Calculated properties

At the r2SCAN molecular dynamics level, a recoil event initiated on the silicon sublattice of disilicon dinitride oxide (Si2N2O) (sinoite structure, c < b < a, PKA bonded to 3 N and 1 O, 200-atom cell, 0 K, recoil along [0.4 -1 0.14], 32° from the nearest bond direction, impact parameter 0.5 Å to the Si atom 3.0 Å ahead, single trajectory at E_PKA = 61.6 eV) shows a number of surviving N vacancies of 1, a number of surviving O vacancies of 0.00, a number of surviving Si vacancies of 0.00, a final count of defect atoms (interstitials + shifted atoms + antisites) of 6, a number of same-species replacements of 0.00 and a final distance of the primary recoil atom from its original lattice site of 1.5 angstrom.